First-principles data

Within HSE06+D3(BJ), AuBi2F12 (space group P-1) is found to have a density of states within about 0.4 eV of the Fermi level of 0.157 states/eV per atom.
Within GGA-PBEsol, a C dopant on a N site in anti-ReO3-type Na3N (1 out of 8) is found to have a density of states within about 0.4 eV of the Fermi level of 0.618 states/eV per atom.